{"formula": "(02-21)-oriented rhombohedral Al3O3N surface", "sg": "R-3m, No. 166", "xc": "r²SCAN+rVV10", "specific surface energy [J m-2]": 2.42}
{"formula": "(01-12)-oriented rhombohedral Hf3N surface", "sg": "R-3c, No. 167", "xc": "DFT-r2SCAN", "specific surface energy [J m-2]": 2.21}
{"formula": "(001)-oriented monoclinic Y4In2O surface", "sg": "P21/m, No. 11", "xc": "r²SCAN+rVV10", "specific surface energy [J m-2]": 1.16}
{"formula": "(312)-oriented tetragonal CoSn2 surface", "sg": "I4/mcm, No. 140", "xc": "DFT-r2SCAN", "specific surface energy [J m-2]": 0.79}
{"formula": "HgZn3Se4", "sg": "Pmn21", "case": "(010) surface, another cut", "xc": "DFT-r2SCAN", "specific surface energy [J m-2]": 0.34}
{"formula": "LaZrPd6", "sg": "P4/mmm", "case": "(111) surface", "xc": "DFT-r2SCAN", "specific surface energy [J m-2]": 1.62}
{"formula": "(001)-oriented tetragonal Ra2CuScO4 surface", "sg": "P4/mmm, No. 123", "xc": "DFT-r2SCAN", "remark": "may be polar", "specific surface energy [J m-2]": 1.41}
{"formula": "(312)-oriented tetragonal BaAl11 surface", "sg": "I41/amd, No. 141", "xc": "DFT-r2SCAN", "specific surface energy [J m-2]": 0.83}
{"formula": "(100)-oriented tetragonal ordered Hg0.5Zn0.5SnSb2 surface", "sg": "I-4, No. 82", "xc": "RPBE", "specific surface energy [J m-2]": 0.21}
{"formula": "(312)-oriented cubic Nb6AlSn surface", "sg": "Pm-3, No. 200", "xc": "DFT-r2SCAN", "specific surface energy [J m-2]": 2.14}
{"formula": "(001)-oriented orthorhombic Mg2Pd2Ga surface", "sg": "Immm, No. 71", "xc": "DFT-r2SCAN", "specific surface energy [J m-2]": 0.89}
{"formula": "(123)-oriented tetragonal ordered HgSn0.5Si0.5P2 surface", "sg": "I-4, No. 82", "xc": "r²SCAN+rVV10", "specific surface energy [J m-2]": 0.83}
{"formula": "(111)-oriented orthorhombic Cr3Al2B2 surface", "sg": "Cmmm, No. 65", "case": "ISPIN = 1", "xc": "DFT-r2SCAN", "specific surface energy [J m-2]": 2.30}
{"formula": "(101)-oriented orthorhombic Lu7Bi8ZrO32 surface", "sg": "I222, No. 23", "xc": "DFT-r2SCAN", "specific surface energy [J m-2]": 1.10}
{"formula": "Zr3O", "sg": "R-3c", "case": "(0001) surface", "xc": "DFT-r2SCAN", "specific surface energy [J m-2]": 1.94}
{"formula": "(101)-oriented triclinic Au3Al(NO2)4(NO3)16 surface", "sg": "P-1, No. 2", "xc": "r²SCAN+rVV10", "specific surface energy [J m-2]": 0.23}